[DFT-LDA] Ir-Pd compound IrPd7 (No. 225): V/N = 14 Å3/atom
[HISS] scandium telluride (ScTe) (No. 194), +0.75% biaxial strain in the (10-10) plane (remark: doubtful: the k-mesh, or the interpolation on it, may be too coarse): density of electronic states g(E) within roughly 0.2 eV on either side of the Fermi level = 0.442 states/eV per atom
[SevenNet-0 (machine-learned potential)] Cr-Ru-Ga compound Cr2Ru3Ga (No. 123): elastic stiffness constant C44 = 46.66 GPa, VRH Poisson's ratio = 0.404, speed of sound (longitudinal, polycrystalline) = 5.601 km/s, polycrystalline transverse sound velocity = 2.250 km/s, Debye characteristic temperature from elastic data = 320.6 K
[HSE] Li2PtH6 (Fm-3m), +2% uniaxial strain along [110]: calculated minimum direct band gap = 5.545 eV, strain energy = 0.473 meV per atom, uniaxial stress (tension positive) = 1.161 GPa
[MACE-MPA-0 (machine-learned potential)] Ru10CuPd (P-6m2): elastic stiffness constant C44 = 120.6 GPa, VRH Poisson's ratio = 0.275, speed of sound (longitudinal, polycrystalline) = 6.488 km/s, polycrystalline transverse sound velocity = 3.617 km/s, Debye characteristic temperature from elastic data = 498.9 K
[DFT-LDA] C9H7N5 (No. 2): calculated bandgap = 3.7 eV
[GGA-PBEsol] CaCo3CuB (P6/mmm): net magnetization = 0.4 μB/atom
[HSE] Y3Co7Ni2 (R-3m): calculated bandgap = 0.0 eV
[rVV10] C14H8Fe2N6O4S4 (P-1) (remark: doubtful): electron effective mass m* = 8.71 m0
[GGA-PBEsol] iron zinc silicide (Fe2ZnSi) (No. 123), +3% uniaxial strain along [001]: length of lattice vector a = 2.737 Å, c lattice constant = 5.915 Å, mass per unit volume = 7.689 g/cm³, mean NN distance = 2.391 Å, minimum first-shell coordination distance d_min of Zn = 2.535 Å, longest center-to-vertex distance in the Zn coordination polyhedron = 2.958 Å
[HSE] ordered In0.625Al0.375P0.5Sb0.5 (No. 160): calculated minimum direct band gap = 0.229 eV
[HSE] La2MnPd3P4 (P-4m2) (remark: not the ground state; doubtful; without LO-TO splitting): highest Γ-point phonon frequency = 306 cm⁻¹
[GGA-PBEsol] BaPtTeS6 (P-31m): V/N = 26 Å3/atom
[SevenNet-l3i5 (machine-learned potential)] GaAl5P5As (No. 25): V/N = 21 Å3/atom
[DFT-LDA] AlAgGeS4 (No. 82), +2% uniaxial strain along [001]: lowest photon energy hν with α ≥ 10 μm⁻¹ = 2.358 eV, reflectivity R(λ = 589 nm) = 27.66 %, refractive index at 589 nm = 3.217, extinction coefficient k at 589 nm = 0.068, refractive index at 193 nm = 2.317, extinction coefficient k at 193 nm = 1.829
[HSE] cesium rubidium sodium arsenide (CsRbNaAs) (No. 186), at 4 GPa: calculated minimum direct band gap = 1.239 eV
[PET-OMAD-S (machine-learned potential)] NbZrInAl (P4mm): elastic stiffness constant C44 = 91.12 GPa, VRH Poisson's ratio = 0.339, speed of sound (longitudinal, polycrystalline) = 4.915 km/s, polycrystalline transverse sound velocity = 2.425 km/s, Debye characteristic temperature from elastic data = 305.1 K
[r²SCAN+rVV10] NiMnSeS (No. 25): longest center-to-vertex distance in the Ni coordination polyhedron = 2.552 Å
[r²SCAN] CsRbSnF6 (P312): formation enthalpy = -3.0 eV per atom
[HSE06+D3] PtSeS (No. 10), P2/m order with 67% unlike pairs: V/N = 21 Å3/atom
[GGA-PBEsol] Hf-Mn compound Hf2Mn (No. 139): elastic stiffness constant C13 = 88.67 GPa, elastic stiffness constant C33 = 212.2 GPa, elastic stiffness constant C44 = 13.13 GPa, VRH Poisson's ratio = 0.392, speed of sound (longitudinal, polycrystalline) = 3.677 km/s, polycrystalline transverse sound velocity = 1.548 km/s
[rVV10] C6H3F3 (No. 15): calculated minimum direct band gap = 4.370 eV
[GLLB-SC] SnHgSeTe (No. 186): electron effective mass m* = 0.21 m0
[PET-OMat-S+D3(BJ) (machine-learned potential)] ordered GaP0.75As0.25 (No. 160): formation enthalpy = -0.4 eV per atom